DFT results

## potassium oxide (space group P2$_1$/c)
DFT (r2SCAN) results
ΔE$_f$: -1.1 eV per atom
measured: K2O (Fm-3m): formation enthalpy = -361.5 kJ/mol (298 K)

## Fe$_3$ScO$_6$ (space group Pna2$_1$)
DFT (r2SCAN) results
maximum local magnetic moment: 3.73 μ_B
magnetization: 0.00 T
energy advantage of parallel spin alignment over the best alternative arrangement: -299.5 meV per magnetic atom

## Mn$_2$CoH$_7$ (space group R$\bar{3}$m)
DFT (r2SCAN) results
calculated direct gap E$_g$^dir: 2.35 eV

## Hf$_2$Ge (space group I4/mcm)
DFT (r2SCAN) results
bulk modulus B: 142 GPa